Computed values

LDA predicts that Ca2ZrO4 in the Ruddlesden-Popper structure ((001) film under +2% biaxial strain, Pbca) (remark: not checked against measurements) has a computed band gap of 3.75 eV.